PET-MAD-S 1.6 (machine-learned potential) predicts that Sr2AlNbO6 [Fm-3m] has a mean atomic volume of 11.8 Å^3/atom.
PBEsol predicts that ordered NaMgAs0.5Sb0.5 [P4mm] (remark: doubtful) has a static k value of 18.4.
r2SCAN+SOC gives Mg2PtZn [P4/mmm] a formation energy per atom of -0.50 eV atom⁻¹.
LDA (VWN) gives Al2BPAs2 [P3m1] (at 3 GPa) a calculated Eg (direct) of 0.476 eV.
r2SCAN+rVV10 predicts that Ag2CrO2 [P-3m1] has a formation energy per atom of -1.36 eV atom⁻¹.
HSE06+BSE gives MgHfO3 [R-3] an EB of the lowest-lying direct exciton of 0.997 eV, an energy of the lowest optically active exciton of 5.862 eV and a n_BSE(589 nm) of 2.030.
rigid-ion Morse (force field) predicts that ilmenite-type MgGeO3 (uniaxial ε_[0001] = -3%, ε⊥ = 0) has a strain energy per atom of 8.941 meV atom⁻¹ and a uniaxial stress (+ tensile, − compressive) of -9.878 GPa.
HSE06 predicts that LiInSeS [I212121] has a formation energy per atom of -1.04 eV atom⁻¹.
rVV10 predicts that Zr3SSe3Te2 [P3m1] has a single-crystal elastic constant C33 of 41.81 GPa, a single-crystal elastic constant C44 of 10.85 GPa and a ν_VRH of 0.252.
HSE06 gives Li2NaTaS4 [P-42m] (+4.5% equibiaxial strain in (001), other strain components zero) a calculated Eg (direct) of 4.377 eV.
PET-OMAD-S (machine-learned potential) gives ordered Mg0.6Hg0.4S0.2Se0.8 [R3m] a single-crystal elastic constant C44 of 11.94 GPa, a ν_VRH of 0.373, an aggregate compressional wave velocity VP of 3.594 km s⁻¹, a shear sound speed (polycrystalline) of 1.618 km s⁻¹ and an elastic Debye temperature θD of 182.3 K.
LDA predicts that Be4SO3 [Cm] (remark: doubtful: it includes the strain energy of another functional's geometry) has a ΔE_mix vs. P63mc BeO and P63mc BeS of 282.5 meV atom⁻¹.